Calculations on FePbAg2F8 in P2/m with r2SCAN+U yield a mean atomic volume of 14.6 Å³ per atom.
With r2SCAN+U, we obtain for PuCuAg2O6 in C2/m a mean atomic volume of 13.2 Å³ per atom.
Calculations on YSmCs2S4 in P2/m with r2SCAN+rVV10 yield a mean atomic volume of 29.3 Å³ per atom.
Calculations on BiSnMg4 in C2/m with DFT (r2SCAN) yield a mean atomic volume of 27.4 Å³ per atom.
With DFT (r2SCAN), we obtain for Pd8Au3 in C2/m a mean atomic volume of 15.6 Å³ per atom.
With DFT (r2SCAN), we obtain for Ag2Pd5Mg in I4/mmm a mean atomic volume of 15.6 Å³ per atom.
With DFT (r2SCAN), we obtain for CuBaSi3 in I4mm a mean atomic volume of 19.4 Å³ per atom.
Calculations on YbNdS3 in Cmcm with DFT (r2SCAN) yield a mean atomic volume of 23.3 Å³ per atom.
Calculations on VHgAsO6 in P312 with DFT (r2SCAN) yield a mean atomic volume of 11.6 Å³ per atom.
Calculations on K3CaV2O8 in C2/m with DFT (r2SCAN) yield a mean atomic volume of 16.0 Å³ per atom.
Calculations on Ta2NbTe2Se4 in P3m1 with r2SCAN+rVV10 yield a mean atomic volume of 24.7 Å³ per atom.
Calculations on SnY6Se2S3 in C2/m with DFT (r2SCAN) yield a mean atomic volume of 23.6 Å³ per atom.
Calculations on Au6La2Sr in P6/mmm with DFT (r2SCAN) yield a mean atomic volume of 24.6 Å³ per atom.
Calculations on Mg23Y6Se in Fm-3m with DFT (r2SCAN) yield a mean atomic volume of 24.2 Å³ per atom.
Calculations on Fr2S2O6 in P6_3mc with DFT (r2SCAN) yield a mean atomic volume of 21.4 Å³ per atom.
Calculations on CuLa6Sb2 in P-62m with r2SCAN+rVV10 yield a mean atomic volume of 31.5 Å³ per atom.